Nowotny–Juza lithium zinc arsenide by PBE => magnetic moment per atom 0.0 μ_B/atom
GdRh₅H₄ (space group P1, triclinic) by r2SCAN => magnetic moment per atom 0.7 μ_B/atom
RbK3Mn2F12 (space group P-4m2) by r²SCAN+U (remark: the magnetic order is undecided) => magnetic moment per atom 0.0 μ_B/atom
CeCoGa (space group C2/m, monoclinic) by r2SCAN => magnetic moment per atom 0.0 μ_B/atom
Eu₂CoO₄ (space group I4/mmm, tetragonal) by r²SCAN+rVV10 => magnetic moment per atom 1.9 μ_B/atom
Li₃MnN₂ (space group Ibam, orthorhombic) by r2SCAN => magnetic moment per atom 0.2 μ_B/atom
SbBO3 (space group R3c) by r2SCAN => magnetic moment per atom 0.0 μ_B/atom
NaP (space group P212121) by r²SCAN+rVV10 => magnetic moment per atom 0.0 μ_B/atom
Rb2AgBSe4 (space group P-1) by r²SCAN+rVV10 => magnetic moment per atom 0.0 μ_B/atom
V₂Ni₂₁B₆ (space group Fm3̄m, cubic) by r2SCAN (remark: the magnetic order is undecided) => magnetic moment per atom 0.0 μ_B/atom
TiTcSi (space group P4/nmm, tetragonal) by r2SCAN => magnetic moment per atom 0.2 μ_B/atom
NHCl₄ (space group P2₁/m, monoclinic) by r²SCAN+D4 => magnetic moment per atom 0.0 μ_B/atom